Calculated properties

Compound	Symmetry	Theory	Average distance from Si to its 6 nearest neighbors [Å]
monoclinic Ni₂PtRuSi₄	Pm, monoclinic	DFT-PBEsol	2.413